Simulation summary

(100)-oriented Si₀.₅Ge₀.₅ with a bare surface (tilted dimers, p(2×2) superstructure), Xe atom (no bond to the surface) of reacted XeF2 (split into Xe (with no bond to the surface) and 2 × F (on Si)), surface coverage 0.82 nm⁻²
functional: r2SCAN on r2SCAN+rVV10 geometries
remark: one random arrangement of the alloy; other products may be lower
Bader effective charge of xenon in the ground state: 0.01 e
QTAIM charge of Xe in the presence of the core hole, including the hole's charge: 0.92 e
screening electrons gained by the adsorbate with the core hole (Bader count, which overstates charge transfer): 0.09